1. Ba2OsCoO6 in Fm-3m: DFT-PBEsol (remark: not the ground state) formation energy -1.90 eV/atom